{"compound": "4H-SiC", "system": "P-Sc pair (P_C–Sc_Si), on the quasi-cubic site of C and the quasi-cubic site of Si, net spin 1 μB at charge +1 and 0 μB at charge 0", "method": "r2SCAN", "remark": "such barriers missed their lab check, and real ones can be far lower", "classical barrier to hole trapping by the defect in charge state 0, from configuration-coordinate curves [eV]": 0.02, "Marcus-theory energy barrier to hole capture, initial charge 0 [eV]": 0.03}
{"compound": "monoclinic HfO₂", "space_group": "#14", "system": "vacancy-H pair (V_Hf–Hᵢ), net spin 1 μB at charge 0 and 0 μB at charge -1", "method": "r2SCAN", "remark": "the host also self-traps holes; from an extrapolated curve; such barriers missed their lab check, and real ones can be far lower", "classical barrier to hole trapping by the defect in charge state -1, from configuration-coordinate curves [eV]": 0.02, "Marcus-theory energy barrier to hole capture, initial charge -1 [eV]": 0.03}